{"formula": "Hf4SeS", "sg": "P-6m2", "xc": "HSE12s", "density of electronic states g(E) within roughly 0.4 eV on either side of the Fermi level [states/eV per atom]": 0.388}
{"formula": "IrPdGe2", "sg": "Pmn21", "case": "(100) surface, 3.6 Å film", "xc": "r2SCAN+SOC", "E_surf [J/m2]": 1.13}
{"formula": "RbSnCl2I (110) surface", "sg": "P21/m", "case": "9.2-Å-thick slab", "xc": "HSE12", "calculated band-gap energy [eV]": 4.28}
{"formula": "ordered GaP0.2As0.6Sb0.2 (11-20) surface", "sg": "R3m", "case": "4.0-Å-thick slab", "xc": "DFT-HSE06", "electron affinity χ [eV]": 3.45}
{"formula": "Au13Ag3", "sg": "Amm2", "case": "copper replacing silver (Cu_Ag) (next to 2 Ag and 10 Au), on 1 of 6 sublattice sites", "xc": "r2SCAN+SOC", "remark": "doubtful", "density of electronic states g(E) within roughly 0.4 eV on either side of the Fermi level [states/eV per atom]": 0.270}
{"formula": "KCdFCl2", "sg": "P21/m", "case": "neutral potassium vacancy (V_K), periodic cell with 30 atoms", "xc": "DFT-r2SCAN", "M_tot per cell [Bohr magnetons]": 1, "largest single-site spin moment (m_max) [Bohr magnetons]": 0.162}
{"formula": "MgMn5O8", "sg": "I-4m2", "case": "Re substituting for Mn (site 1 of 2), 1 in 10", "xc": "DFT (LDA)", "remark": "not the ground state; doubtful: it includes the strain energy of another functional's geometry", "substitution energy [eV]": 3.26}
{"formula": "Pd3Ag2Sn", "sg": "P2/m", "case": "indium replacing palladium (In_Pd) (next to 6 Ag, 4 Pd and 2 Sn), on 1 of 12 sublattice sites", "xc": "DFT-r2SCAN", "substitution energy [eV]": 0.54}
{"formula": "VTaC2", "sg": "P4mm", "xc": "r2SCAN+rVV10+SOC", "density of electronic states g(E) within roughly 0.4 eV on either side of the Fermi level [states/eV per atom]": 0.446}
{"formula": "SrLa5Ag6", "case": "(010) surface slab, thickness ≈ 8 Å, indexed as {110} in the underlying cubic cell, Au substituted for the outermost Ag", "xc": "vdW-DF-cx", "electron work function [eV]": 2.41}
{"formula": "MgLa2Sn8", "sg": "Cmmm", "case": "antimony replacing tin (Sb_Sn) (site 2 of 3), on 1 of 24 sublattice sites", "xc": "AM05", "remark": "doubtful: it includes the strain energy of another functional's geometry", "substitution energy [eV]": -0.08}
{"formula": "BiSbS2I2", "sg": "Pmn21", "case": "sheet, 2 layers", "xc": "r2SCAN+D3(BJ)", "remark": "doubtful", "hole eff. mass (directional harmonic avg.) [m₀]": 0.774}
{"formula": "Li2MgZrSe2S2", "sg": "P2/m", "xc": "DFT-HSE06", "calculated band-gap energy [eV]": 1.38}
{"formula": "hexagonal Mn3Sn", "sg": "P63/mmc", "case": "Ge substituting for Sn, 1 in 6", "xc": "PBEsol+DMFT", "maximum PM-phase persistent d-shell moment [Bohr magnetons]": 3.452, "max. instantaneous d moment [Bohr magnetons]": 3.621}
{"formula": "ordered Mg0.25Cd0.25Zn0.5Te", "sg": "P3m1", "case": "selenium replacing tellurium (Se_Te) (next to 4 Zn), on 1 of 16 sublattice sites", "xc": "BEEF-vdW", "substitution energy [eV]": -0.22}
{"formula": "AgInSe2 (010) surface", "sg": "Pna21", "case": "8.5-Å-thick slab", "xc": "DFT-r2SCAN", "E_vac − E_VBM [eV]": 5.81}
{"formula": "La2ScPd4Sb3", "sg": "C222", "case": "Y substituting for La, 1 in 6", "xc": "PET-MAD-S 1.6 (machine-learned potential)", "substitution energy [eV]": 0.50}
{"formula": "Ti3Ru", "sg": "Cmcm", "case": "(010) surface, 17.7 Å film", "xc": "HSE12s", "calculated band-gap energy [eV]": 0.00}
{"formula": "ordered GeS0.5Te0.5", "sg": "Pmc21", "case": "freestanding sheet, 2 layers thick", "xc": "r2SCAN+rVV10", "remark": "doubtful", "E_vac − E_VBM [eV]": 4.49}
{"formula": "Ba2LaTaO6", "sg": "R-3", "case": "platinum replacing tantalum (Pt_Ta), on 1 of 4 sublattice sites", "xc": "DFT-r2SCAN", "substitution energy [eV]": 9.69}
{"formula": "HfNbSn (100) surface", "sg": "I4/mmm", "case": "4.0-Å-thick slab", "xc": "SevenNet-0 (machine-learned potential)", "E_surf [J/m2]": 1.63}
{"formula": "Ag4Al7", "sg": "C2/m", "xc": "vdW-DF3-opt1", "density of electronic states g(E) within roughly 0.4 eV on either side of the Fermi level [states/eV per atom]": 0.316}
{"formula": "Hf2Zr2CN", "sg": "C2", "xc": "OFR2", "density of electronic states g(E) within roughly 0.4 eV on either side of the Fermi level [states/eV per atom]": 0.491}
{"formula": "ScTiNi4Al2", "sg": "Amm2", "xc": "DFT-HSE06", "density of electronic states g(E) within roughly 0.4 eV on either side of the Fermi level [states/eV per atom]": 0.552}